DFT results

compound, space group, case, theory, remark, highest zone-center phonon frequency [cm⁻¹]
hexagonal Ti4AlN2S, P-6m2, -, HSE06 hybrid DFT, without LO-TO splitting, 593
trigonal TiP2O6F2, P-3m1, -, SevenNet-l3i5+D3(BJ) (machine-learned potential), without LO-TO splitting, 1124
orthorhombic Pd6CuAu2Zn3, Cmmm, external pressure of 5 GPa, r2SCAN meta-GGA, without LO-TO splitting, 232
orthorhombic MgCuAl, Cmcm, -, DFT (PBEsol), without LO-TO splitting, 464
trigonal PbGe5, P3m1, -, PET-OMat-S (machine-learned potential), without LO-TO splitting, 255
cubic Mg6ZrO8, Fm-3m, -, PBEsol+U+D3(BJ)-ATM, without LO-TO splitting, 674
tetragonal Sc3PdO, I4/mcm, -, MACE-MPA-0 (machine-learned potential), without LO-TO splitting, 326
tetragonal ScAu2Sb, P4/mmm, -, DFT (PBEsol), without LO-TO splitting, 227
Li4TeSeS4, C2/m, -, SevenNet-l3i5 (machine-learned potential), doubtful: it relaxed to a cell whose proportions differ from the given one's by over 8%; without LO-TO splitting, 344
tetragonal Ti2ZnGa, P4/mmm, -, PET-MAD-S 1.6 (machine-learned potential), without LO-TO splitting, 316
Sn2GeSi5, Pm, -, PET-MAD-S 1.6 (machine-learned potential), without LO-TO splitting, 465
Ag2GaBSSe3, P1, +1% biaxial strain in the (001) plane, DFT (PBEsol), without LO-TO splitting, 600